Computed values

Si dangling bond (backed by one Ge, one O and one Si) with added Cl near the interface of SiO2 on Si0.5Ge0.5(001) strained to Si, 0.7 Å into the Si0.5Ge0.5 from interface 2 by HISS (remark: one site in one model; shallow levels aren't counted; a lower structure may be missing) → stable charge state q for EF anywhere in the Si0.5Ge0.5 band gap 0.00 e